At the HSE06 hybrid DFT level, hexagonal In$_{5}$PdY$_{3}$ (P$\bar{6}$2m) (-1.5% uniaxial strain along [1-100]) shows a mean density of states in a window of roughly ±0.2 eV centred on E$_{F}$ of 0.242 states/eV per atom, a total energy per atom referenced to zero strain of 1.822 meV atom⁻¹ and a σ$_{uniaxial}$ (tensile > 0) of -1.682 GPa.

At the GGA-PBEsol level, monoclinic CrN$_{4}$WZr$_{2}$ (C2/m) (on the lattice of Zr2TiWN4) shows a mean density of states in a window of roughly ±0.2 eV centred on E$_{F}$ of 0.458 states/eV per atom, a spin polarization near the Fermi level of 26.88 % and a maximum site-projected spin moment of 2.267 μB.

According to rev-vdW-DF2, monoclinic NbPtSe$_{3}$Te (Cm) has a mean density of states in a window of roughly ±0.2 eV centred on E$_{F}$ of 0.576 states/eV per atom.

According to HSE12s, tetragonal Pd$_{6}$TaZn (P4/mmm) (at 9 GPa) (remark: doubtful) has a mean density of states in a window of roughly ±0.2 eV centred on E$_{F}$ of 0.193 states/eV per atom.

At the PBEsol+SOC level, Fe5Pt3 (I4/mmm) (on the lattice of Fe5Co3) shows a mean density of states in a window of roughly ±0.2 eV centred on E$_{F}$ of 1.360 states/eV per atom, a maximum site-projected spin moment of 2.492 μB and a maximum absolute local orbital moment of 0.080 μB.

According to rSCAN, rhombohedral B$_{3}$Cr (R$\bar{3}$m) (on the lattice of MoB3) (remark: doubtful: the average over energy may be far from the value at the Fermi level itself, and can even change the other way) has a mean density of states in a window of roughly ±0.2 eV centred on E$_{F}$ of 0.405 states/eV per atom.

According to HSE06 hybrid DFT, Ru2NiAl (Fm-3m) has a mean density of states in a window of roughly ±0.2 eV centred on E$_{F}$ of 0.734 states/eV per atom.

At the HSEsol level, TiTaSTe3 (P3m1) shows a mean density of states in a window of roughly ±0.2 eV centred on E$_{F}$ of 0.508 states/eV per atom.

At the AM05 level, orthorhombic InPd$_{4}$SbSn$_{2}$ (Pmm2) (on the lattice of Ni4InSn2Sb) shows a mean density of states in a window of roughly ±0.2 eV centred on E$_{F}$ of 0.348 states/eV per atom.

According to GGA-PBEsol, monoclinic Cu$_{3}$In$_{2}$Sb$_{3}$Sn (Cm) (-3% uniaxial strain along [010]) (remark: doubtful) has a mean density of states in a window of roughly ±0.2 eV centred on E$_{F}$ of 0.447 states/eV per atom and a total energy per atom referenced to zero strain of 1.090 meV atom⁻¹.

According to DFT-LDA, tetragonal CoNiSn$_{2}$Sr (P4/nmm) has a mean density of states in a window of roughly ±0.2 eV centred on E$_{F}$ of 0.871 states/eV per atom.

According to r2SCAN meta-GGA, T′-phase lanthanum cuprate (+5.4% shear strain between [001] and [110]) has a mean density of states in a window of roughly ±0.2 eV centred on E$_{F}$ of 0.109 states/eV per atom, a total energy per atom referenced to zero strain of 6.173 meV atom⁻¹ and a shearing stress (τ) of 2.554 GPa.